DFT results

compound	system	functional	remark	Bader charge on Hf in the ground state [e]	Bader charge of Hf with the core hole (hole charge included) [e]
pristine (001) facet of m-HfO2	surface Hf atom (bonded to 4 O, and to O of the adsorbate; 0.8 Å below the adsorbate-free surface's top heavy atom) beside reacted iPrOH (split into C3H7O (on Hf) and H (on O)), coverage 0.95 per nm²	r2SCAN on r2SCAN+rVV10 geometries	the surface is metastable, as it has a lower form; other products may be lower	2.54	2.69